DFT results

[r2SCAN] trigonal Fe2Ga3 [P-3m1]: magnetization M = 0.00 μB per atom
[r2SCAN] tetragonal CuAgZn6 [P4/mmm]: ΔEf = -0.02 eV atom⁻¹
[r2SCAN+U] NiMn(PO4)2 [P21/m]: VB1–VB2 splitting in the spin channel of the VBM = 0.00 eV
[r2SCAN+U] monoclinic MgFeGa4O8 [Cm]: VB1–VB2 splitting in the spin channel of the VBM = 0.79 eV
[r2SCAN] Li3LaSe3 [R-3]: conduction-band effective mass = 1.40 m_e
[r2SCAN+U] SrFeO2I [C2/m]: ΔEf = -2.07 eV atom⁻¹
[r2SCAN+rVV10] monoclinic CuSiF6·4H2O [P21/c]: elastic stiffness C11 = 46.3 GPa, elastic stiffness C12 = 19.2 GPa, elastic stiffness C13 = 31.0 GPa, elastic stiffness C22 = 88.4 GPa, elastic stiffness C23 = 15.8 GPa, elastic stiffness C33 = 58.0 GPa
[r2SCAN] tetragonal Hf3Al2 [P42/mnm]: elastic stiffness C11 = 212 GPa, elastic stiffness C12 = 68.5 GPa, elastic stiffness C13 = 90.7 GPa, elastic stiffness C33 = 178 GPa, elastic stiffness C44 = 96.2 GPa, elastic stiffness C66 = 82.8 GPa